GaAlPAs (space group #160), uniaxially strained by -1% along [0001] by DFT-PBEsol → lowest zone-center optical phonon frequency (negative if imaginary) 70.56 cm⁻¹
Heusler MnCo2Sn, sheared by +2.25% between the [110] and [001] axes by DFT-r2SCAN → lowest zone-center optical phonon frequency (negative if imaginary) 203.2 cm⁻¹
double perovskite Ca3WO6, sheared by +0.75% between the [100] and [010] axes by DFT-PBEsol → strain-induced change in total energy 0.155 meV atom⁻¹, stress in shear 0.523 GPa
ScRuNiSn (space group #216) by DFT-PBEsol → DOS within ~0.2 eV of EF 0.755 states/eV per atom, Fermi-surface average of vF 3.598 10⁵ m/s, free-carrier plasma energy averaged over all directions 4.602 eV, ρ × λ (directional average) 9.529 10⁻¹⁶ Ω m²
In2AlGaP3As (space group #8), under biaxial strain of +1% in the (010) plane, other dimensions fixed by DD-r2SCANH → calculated min. direct gap 1.768 eV
CaCd3 (space group Pm-3m), on the lattice of CaIn3 by DFT-HSE06 → calculated bandgap 0.00 eV
Mg2Ga2S3Te2 (space group #164) by MACE-MPA-0+D3(BJ) (machine-learned potential) → bulk modulus B0 39 GPa
Ir4NiSi2 (space group R-3m), +4.5% biaxial strain in the (0001) plane, other dimensions held by DFT-PBEsol → calculated bandgap 0.00 eV
CsK2Cu3As2 (space group #166), at 4 GPa by WC → cell volume per atom 22.4 Å^3/atom
LiLa2CuO2S2 (space group #115), +0.8% (100) biaxial strain by GW (G₀W₀@HSE06) → calculated min. direct gap 3.494 eV
spinel CdIn2O4 (space group Fd-3m), +2.4% biaxial strain in the (111) plane, other dimensions held by r2SCAN+rVV10 → strain-induced change in total energy 16.22 meV atom⁻¹, average in-plane stress (tensile positive) 7.457 GPa
GdGa3O6 (space group #146) by DFT-PBEsol → net spin moment 0.70 μB per atom
MoP2 (space group C2/m), at 9 GPa by SevenNet-l3i5 (machine-learned potential) → cell volume per atom 14.1 Å^3/atom
Ni2CuPb (space group #139) by DFT-r2SCAN → lowest zone-center optical phonon frequency (negative if imaginary) 114.6 cm⁻¹
InAlSe2 (space group #140) by DFT-r2SCAN → theoretical density 4.837 g/cc, mean nearest-neighbour (NN) spacing 2.550 Å, cell length a 8.254 Å, cell parameter along the c axis 6.042 Å, average distance d_avg from Al to the 4 nearest atoms 2.392 Å
CaZrIr (space group #129) by DFT-r2SCAN → formation enthalpy -0.63 eV per atom
Ag8SF6 (space group R-3), +1.5% biaxial strain in the (10-10) plane, other dimensions held by DFT-r2SCAN → mean nearest-neighbour (NN) spacing 2.223 Å, smallest first-neighbour distance of silver 2.188 Å, longest Ag bond length in the first coordination shell 2.314 Å
Mg2ScTaO6 (space group #146), under biaxial strain of +1.5% in the (0001) plane, other dimensions fixed by MACE-MPA-0 (machine-learned potential) → strain-induced change in total energy 6.073 meV atom⁻¹, average in-plane stress (tensile positive) 5.547 GPa
Zn2Hf2SO5 (space group #1) by DFT-HSE06 → harmonic mean of the directional hole effective masses 1.335 m_0, arithmetic mean of the Voigt and Reuss shear moduli 68.49 GPa, polycrystalline Young's modulus (Hill) 181.2 GPa, frequency of the highest optical mode at Γ in the computed cell 728.2 cm⁻¹, mixing energy relative to ZnHfO3 and ZnHfS3 in the R3c structure 37.86 meV atom⁻¹, Voigt-Reuss-Hill Poisson ratio ν_VRH 0.323
InGaAlAs3 (space group #156), [0001] axis strained by +3%, remaining dimensions unchanged by SCAN0 → calculated min. direct gap 1.558 eV
Hf2ScCu3Al6 (space group #12) by DFT-PBEsol → calculated bandgap 0.00 eV
Nb2Pt3 (space group #139) by SCAN+rVV10 → cell volume per atom 16.1 Å^3/atom
Sr3BiO (space group #221) by DFT-r2SCAN → bulk modulus B0 41 GPa
In2NAs (space group #156) by DFT-PBEsol → DOS within ~0.4 eV of EF 0.154 states/eV per atom